{"compound": "BaSrSbI", "space_group": "R3m", "method": "r2SCAN+rVV10 shifted to the HSE06 gap", "refractive index n (λ → ∞)": 2.46, "electronic dielectric constant": 6.06, "n at 589 nm": 2.98, "double refraction at long wavelengths": 0.021, "refractive-index anisotropy at 589 nm": 0.195, "threshold energy for direct absorption of 1 per micrometer [eV]": 1.93}
{"compound": "CdMn2TiO6", "space_group": "R3", "method": "r2SCAN+U shifted to the HSE06 gap", "refractive index n (λ → ∞)": 2.54, "electronic dielectric constant": 6.47, "n at 589 nm": 3.65, "double refraction at long wavelengths": 0.099, "refractive-index anisotropy at 589 nm": 0.555, "threshold energy for direct absorption of 1 per micrometer [eV]": 2.08}